C₃H₃BrN₂O₃ [P2₁/m, monoclinic], +1% isotropic strain within the (001) plane by rVV10 -> strain energy 0.156 meV per atom, average in-plane stress (σxx + σyy)/2 (tensile > 0) 0.193 GPa
As₂Be [C2/c, monoclinic], -1.6% isotropic strain within the (001) plane by PBEsol -> strain energy 4.347 meV per atom, average in-plane stress (σxx + σyy)/2 (tensile > 0) -2.347 GPa
Hg₃MgS₂Se₂ [R3m, rhombohedral], +1% isotropic strain within the (0001) plane by PBEsol -> strain energy 1.429 meV per atom, average in-plane stress (σxx + σyy)/2 (tensile > 0) 0.891 GPa
Au₃Cu₂ [P3̄m1, trigonal], [112̄0] axis strained uniaxially by +1.2% by EAM (force field) -> strain energy 0.015 meV per atom, axial stress under uniaxial loading (tensile positive) 0.108 GPa
Mn₂O₆TiZn [R3, rhombohedral], -1.5% isotropic strain within the (0001) plane by PET-OMat-S (machine-learned potential) -> strain energy 5.113 meV per atom, average in-plane stress (σxx + σyy)/2 (tensile > 0) -5.154 GPa
Ag₂LiSe₄Ta [I4̄, tetragonal], [100] axis strained uniaxially by -3% by r²SCAN -> strain energy 1.761 meV per atom, axial stress under uniaxial loading (tensile positive) -0.698 GPa
hexagonal-diamond Ge, +4.5% isotropic strain within the (112̄0) plane by Tersoff (force field) -> strain energy 45.10 meV per atom, average in-plane stress (σxx + σyy)/2 (tensile > 0) 6.534 GPa
Ag₂MgSe₄Sn [I4̄2m, tetragonal], -1.5% isotropic strain within the (110) plane by PET-OMAD-S (machine-learned potential) -> strain energy 2.482 meV per atom, average in-plane stress (σxx + σyy)/2 (tensile > 0) -1.026 GPa
zinc blende GaSb, -1.6% isotropic strain within the (001) plane by r²SCAN -> strain energy 4.570 meV per atom, average in-plane stress (σxx + σyy)/2 (tensile > 0) -1.562 GPa
AlAs₄Ga₆N₃ [Imm2, orthorhombic], sheared by +3.38% between the [010] and [001] axes by N12 -> strain energy 3.985 meV per atom, σ_shear 2.214 GPa
Bi₆S₂Te₇ [C2/m, monoclinic], (100) biaxial strain, ε∥ = -4.5%, ε⊥ = 0 by rev-vdW-DF2 -> strain energy 46.80 meV per atom, average in-plane stress (σxx + σyy)/2 (tensile > 0) -5.655 GPa
Pd₃Si₄ [C2/m, monoclinic], -1% isotropic strain within the (001) plane by PBEsol (remark: doubtful) -> strain energy 1.625 meV per atom